Calculated properties

EuIr3B2 (No. 191)
functional: DFT-r2SCAN
magnetic moment per atom: 1.13 μB per atom